Task: estimate the optB88-vdW result for orthorhombic LaPt₃Al₂ (space group Cmcm).
Answer: density of states within about 0.4 eV of the Fermi level 0.447 states/eV per atom

Task: estimate the HSE03 result for trigonal Pt₂NiCuAl₆ (space group P3m1).
Answer: density of states within about 0.4 eV of the Fermi level 0.180 states/eV per atom